First-principles data

MoO2Cl2 adsorbed on a full inhibitor layer of bis(dimethylamino)dimethylsilane (bound by SiMe2(NMe2)2 + 2 H* → SiC4H13N* + C2H7N; 2.0 per nm²), less one molecule per cell, on amorphous WO3 with 4.1 OH per nm² (a model of tungsten's native oxide) (1.46 nm² cell) was studied in transition-state theory on HSE06-D3(BJ)//r²SCAN+rVV10 (remark: not checked against measurements; one patch of a glass that a learned potential made; with estimated vibrations), where its Arrhenius desorption activation energy of the intact molecule at 400 °C equals 1.41 eV, its log10 of the first-order rate constant for molecular desorption in s⁻¹ at 250 °C equals 4.2, its log10 of the first-order rate constant for molecular desorption in s⁻¹ at 400 °C equals 7.3 and its log10 of the first-order rate constant for molecular desorption in s⁻¹ at 550 °C equals 9.2. B2H6 adsorbed on clean Si(100)-p(2×2) with buckled dimers (supercell area of 1.18 nm²) was studied in transition-state theory on r²SCAN+rVV10, where its Arrhenius desorption activation energy of the intact molecule at 250 °C equals 0.35 eV, its log10(ν_des / s⁻¹) for desorption of the intact molecule at 250 °C equals 15.4, its log10 of the first-order rate constant for molecular desorption in s⁻¹ at 150 °C equals 11.3, its log10 of the first-order rate constant for molecular desorption in s⁻¹ at 250 °C equals 12.1, its log10 of the first-order rate constant for molecular desorption in s⁻¹ at 350 °C equals 12.6 and its log10 of the first-order rate constant for molecular desorption in s⁻¹ at 450 °C equals 13.0. RuO4 adsorbed on a full inhibitor layer of acetic acid (bound by AcOH → C2H3O2* + ½ H2; 6.7 per nm²), less one molecule per cell, on bare Cu(111) (1.48 nm² cell) was studied in transition-state theory on rev-vdW-DF2//r²SCAN+rVV10 (remark: not checked against measurements; the inhibitors move aside, over an unknown barrier; with estimated vibrations), where its Arrhenius desorption activation energy of the intact molecule at 250 °C equals 1.54 eV, its log10 of the first-order rate constant for molecular desorption in s⁻¹ at 150 °C equals -1.3, its log10 of the first-order rate constant for molecular desorption in s⁻¹ at 250 °C equals 2.2 and its log10 of the first-order rate constant for molecular desorption in s⁻¹ at 350 °C equals 4.6. MoOCl4 adsorbed on methylated amorphous SiO2 with 2.8 Si-CH3/nm² and 1.4 OH/nm² (model of SiOCH) (supercell area of 1.45 nm²) was studied in transition-state theory on HSE06-D3(BJ)//r²SCAN+rVV10 (remark: not checked against measurements; one patch of a glass that a learned potential made; the slab may have a lower form), where its Arrhenius desorption activation energy of the intact molecule at 250 °C equals 0.79 eV, its log10 of the first-order rate constant for molecular desorption in s⁻¹ at 150 °C equals 8.1, its log10 of the first-order rate constant for molecular desorption in s⁻¹ at 250 °C equals 9.9, its log10 of the first-order rate constant for molecular desorption in s⁻¹ at 350 °C equals 11.1 and its log10 of the first-order rate constant for molecular desorption in s⁻¹ at 450 °C equals 11.9. Tricarbonyl(trimethylenemethane)ruthenium adsorbed on a full inhibitor layer of pyridine (bound by pyridine → pyridine*; 2.5 per nm²), less one molecule per cell, on Ru(0001) (clean surface) (supercell area of 1.57 nm²) was studied in transition-state theory on optB88-vdW//r²SCAN+rVV10 (remark: not checked against measurements; with estimated vibrations), where its Arrhenius desorption activation energy of the intact molecule at 250 °C equals 2.31 eV, its log10 of the first-order rate constant for molecular desorption in s⁻¹ at 150 °C equals -9.3, its log10 of the first-order rate constant for molecular desorption in s⁻¹ at 250 °C equals -4.0 and its log10 of the first-order rate constant for molecular desorption in s⁻¹ at 350 °C equals -0.5. Within transition-state theory on ωB97M-V//r²SCAN+rVV10, bis(ethylcyclopentadienyl)ruthenium adsorbed on a full inhibitor layer of (dimethylamino)trimethylsilane (bound by SiMe3(NMe2) → SiC4H12N* + CH3*; 0.9 per nm²) on clean a-Al2O3 surface (supercell area of 1.11 nm²) (remark: not checked against measurements; one patch of a glass that a learned potential made; with estimated vibrations) is found to have an Arrhenius desorption activation energy of the intact molecule at 250 °C of 1.28 eV, a log10 of the first-order rate constant for molecular desorption in s⁻¹ at 150 °C of 3.0, a log10 of the first-order rate constant for molecular desorption in s⁻¹ at 250 °C of 5.9 and a log10 of the first-order rate constant for molecular desorption in s⁻¹ at 350 °C of 7.9. Within transition-state theory on optB88-vdW//r²SCAN+rVV10, MoO2Cl2 adsorbed on a full inhibitor layer of butylamine (bound by BuNH2 → C4H10N* + ½ H2; 5.9 per nm²) on Mo(110) (clean surface) (supercell area of 1.54 nm²) (remark: not checked against measurements; it binds more strongly between the inhibitors; the adsorbed precursor is ionized, so this holds only at about one per cell; with estimated vibrations) is found to have an Arrhenius desorption activation energy of the intact molecule at 400 °C of 0.64 eV, a log10 of the first-order rate constant for molecular desorption in s⁻¹ at 250 °C of 10.3, a log10 of the first-order rate constant for molecular desorption in s⁻¹ at 400 °C of 11.7 and a log10 of the first-order rate constant for molecular desorption in s⁻¹ at 550 °C of 12.5. Within transition-state theory on ωB97M-V//r²SCAN+rVV10, chlorotrimethylsilane adsorbed on a-HfO2 with an OH site density of 6.7 sites/nm² (supercell area of 1.19 nm²) (remark: not checked against measurements; one patch of a glass that a learned potential made) is found to have an Arrhenius desorption activation energy of the intact molecule at 250 °C of 0.83 eV, a log10 of the first-order rate constant for molecular desorption in s⁻¹ at 150 °C of 6.4, a log10 of the first-order rate constant for molecular desorption in s⁻¹ at 250 °C of 8.3, a log10 of the first-order rate constant for molecular desorption in s⁻¹ at 350 °C of 9.6 and a log10 of the first-order rate constant for molecular desorption in s⁻¹ at 450 °C of 10.5. MoCl5 adsorbed on a full inhibitor layer of aniline (bound by aniline + OH* → C6H6N* + H2O; 2.7 per nm²) on amorphous MoO3, OH coverage 4.1 nm⁻² (native MoOx model) (supercell area of 1.46 nm²) was studied in transition-state theory on rev-vdW-DF2//r²SCAN+rVV10 (remark: not checked against measurements; one patch of a glass that a learned potential made; with estimated vibrations), where its Arrhenius desorption activation energy of the intact molecule at 400 °C equals 0.89 eV, its log10 of the first-order rate constant for molecular desorption in s⁻¹ at 250 °C equals 8.7, its log10 of the first-order rate constant for molecular desorption in s⁻¹ at 400 °C equals 10.7 and its log10 of the first-order rate constant for molecular desorption in s⁻¹ at 550 °C equals 11.9. Tetrakis(dimethylamido)hafnium adsorbed on a full inhibitor layer of acetic acid (bound by AcOH + OH* → C2H3O2* + H2O; 3.9 per nm²), less one molecule per cell, on a-Ta2O5 with an OH site density of 4.7 sites/nm² (supercell area of 1.27 nm²) was studied in transition-state theory on r²SCAN+rVV10 (remark: not checked against measurements; one patch of a glass that a learned potential made; the slab has a lower form; with estimated vibrations), where its Arrhenius desorption activation energy of the intact molecule at 250 °C equals 1.25 eV, its log10(ν_des / s⁻¹) for desorption of the intact molecule at 250 °C equals 23.7, its log10 of the first-order rate constant for molecular desorption in s⁻¹ at 150 °C equals 8.8 and its log10 of the first-order rate constant for molecular desorption in s⁻¹ at 250 °C equals 11.7. H2O adsorbed on a full inhibitor layer of butanethiol (bound by BuSH + OH* → C4H9S* + H2O; 2.7 per nm²) on a-TiO2 with an OH site density of 4.1 sites/nm² (supercell area of 1.46 nm²) was studied in transition-state theory on r²SCAN+rVV10 (remark: this method missed its lab check on layers' densities and losses; one patch of a glass that a learned potential made), where its Arrhenius desorption activation energy of the intact molecule at 250 °C equals 0.76 eV, its log10(ν_des / s⁻¹) for desorption of the intact molecule at 250 °C equals 15.9, its log10 of the first-order rate constant for molecular desorption in s⁻¹ at 150 °C equals 6.8, its log10 of the first-order rate constant for molecular desorption in s⁻¹ at 250 °C equals 8.6, its log10 of the first-order rate constant for molecular desorption in s⁻¹ at 350 °C equals 9.7 and its log10 of the first-order rate constant for molecular desorption in s⁻¹ at 450 °C equals 10.5. Within transition-state theory on r²SCAN+rVV10, tricarbonyl(cycloheptatriene)molybdenum adsorbed on a full inhibitor layer of acetylacetone (enol) (bound by Hacac → C5H7O2* + ½ H2; 2.7 per nm²), less one molecule per cell, on W(110) (clean surface) (supercell area of 1.48 nm²) (remark: not checked against measurements; with estimated vibrations) is found to have an Arrhenius desorption activation energy of the intact molecule at 250 °C of 4.39 eV, a log10(ν_des / s⁻¹) for desorption of the intact molecule at 250 °C of 21.6, a log10 of the first-order rate constant for molecular desorption in s⁻¹ at 150 °C of -30.7, a log10 of the first-order rate constant for molecular desorption in s⁻¹ at 250 °C of -20.7 and a log10 of the first-order rate constant for molecular desorption in s⁻¹ at 350 °C of -13.9. MoF6 adsorbed on a full inhibitor layer of ethanol (bound by EtOH → C2H5O* + ½ H2; 6.7 per nm²), less one molecule per cell, on clean (100) surface of TiN (supercell area of 1.78 nm²) was studied in transition-state theory on optB88-vdW//r²SCAN+rVV10 (remark: not checked against measurements; with estimated vibrations), where its Arrhenius desorption activation energy of the intact molecule at 400 °C equals 3.67 eV, its log10 of the first-order rate constant for molecular desorption in s⁻¹ at 250 °C equals -17.7, its log10 of the first-order rate constant for molecular desorption in s⁻¹ at 400 °C equals -9.7 and its log10 of the first-order rate constant for molecular desorption in s⁻¹ at 550 °C equals -4.7. Within transition-state theory on HSE06-D3(BJ)//r²SCAN+rVV10, bis(acetylacetonato)dioxomolybdenum adsorbed on amorphous Si3N4 with 4.3×10¹⁴ cm⁻² NH2 and 4.3×10¹⁴ cm⁻² NH (supercell area of 2.33 nm²) (remark: not checked against measurements; one patch of a glass that a learned potential made; the slab has a lower form) is found to have an Arrhenius desorption activation energy of the intact molecule at 250 °C of 1.26 eV, a log10 of the first-order rate constant for molecular desorption in s⁻¹ at 150 °C of 4.5, a log10 of the first-order rate constant for molecular desorption in s⁻¹ at 250 °C of 7.4, a log10 of the first-order rate constant for molecular desorption in s⁻¹ at 350 °C of 9.3 and a log10 of the first-order rate constant for molecular desorption in s⁻¹ at 450 °C of 10.7.